First-principles data

Compound	Space group	Functional	Remark	Formation enthalpy [eV/atom]
MoSTe	No. 12	SevenNet-l3i5 (machine-learned potential)	doubtful: it includes the strain energy of another functional's geometry	-0.40
Ti2W2Ru	I4/mmm	RPA@r2SCAN	-	-0.32
YPt3P	No. 99	PET-OMat-S (machine-learned potential)	-	-1.03
Mg3CdO4	No. 156	PBEsol	-	-2.24
ZrTiCSe	R3m	HSE06	doubtful: it includes the strain energy of another functional's geometry	-1.28
chalcopyrite CuAlSe2	No. 122	r2SCAN+D3(BJ)-ATM	-	-0.74
CoNiW2As4	No. 164	SevenNet-l3i5 (machine-learned potential)	-	-0.08
Nb2WTiSi4	No. 25	LDA	doubtful: it includes the strain energy of another functional's geometry	-0.36
Mg4Mn4Si3Ge	I4mm	HSE06	not the ground state; doubtful	-0.16
Cd3HgZn2Te6	No. 8	r2SCAN+SOC	-	-0.49
BiGaF6	No. 148	LDA	-	-2.72
NbIrPb	No. 216	WC	-	-0.17
NbWSe3Te	No. 156	r2SCAN+D3(BJ)	-	-0.63
MgCuGa	No. 189	MS1	-	-0.20
RuCo2Al3	P4/mmm	r2SCAN	-	-0.60
MgAu2Zn	No. 123	TM	-	-0.35
Zn7S3SeTe3	R3m	PBEsol	-	-0.56
AlPd2Cu	No. 225	r2SCAN+rVV10	-	-0.63
Sc2Co3Al	R-3m	RPA@r2SCAN	-	-0.36
Ba4BiTaO8	No. 65	rev-vdW-DF2	doubtful: it includes the strain energy of another functional's geometry	-2.78
Tl2Pb2S3	C2/m	LDA	-	-0.48
Ca2Au3Ga	No. 8	BEEF-vdW	-	-0.70
La2CdAl7	No. 99	LDA	-	-0.36
ScSbSeTe2	No. 12	r2SCAN+D3(BJ)	-	-0.94
Al2Te2ClBr	No. 8	rSCAN	doubtful: it includes the strain energy of another functional's geometry	-1.03
Ca2PtGaN	No. 123	r2SCAN+SOC	-	-0.60
TiIrAgAl6	No. 99	WC	doubtful: it includes the strain energy of another functional's geometry	-0.19
Sn2GeSi	No. 5	HSE06	-	0.08
CaIn2S4	No. 66	r2SCAN	-	-1.23
Hf4PtAg	No. 123	LDA	-	-0.45
InAlSi2	P4/mmm	PBEsol	-	0.27
PtNiSi4	No. 166	r2SCAN	-	-0.35